Crystal, Symmetry, Method, Bulk modulus [GPa]
Ti2HfC2N, P3m1, GGA-PBEsol, 265